- rhombohedral AlGeTe (0001) (space group R-3m, no. 166): r²SCAN+rVV10 surface energy 0.12 J/m2
- orthorhombic ZnScMoS4 (space group Imma, no. 74): r2SCAN bulk modulus 87 GPa